When Ca5As3H in P6_3/mcm is calculated with r²SCAN, the DOS effective mass md* of the conduction band is 3.1 mₑ, the conduction-band effective DOS at 300 K is 1.3e+20 per cm³, the energy offset of the second conduction band from the first is 0.00 eV, the mh* is 0.24 mₑ, the mdh* is 0.24 mₑ and the effective density of states in the valence band at 300 K is 3e+18 per cm³.

We ran r²SCAN+rVV10 on K2MgSnPo4 in I-42m and found that its DOS effective mass md* of the conduction band is 0.31 mₑ, its conduction-band effective DOS at 300 K is 4.3e+18 per cm³, its energy offset of the second conduction band from the first is 2.04 eV, its mh* is 0.67 mₑ, its mdh* is 2.0 mₑ and its effective density of states in the valence band at 300 K is 7.3e+19 per cm³.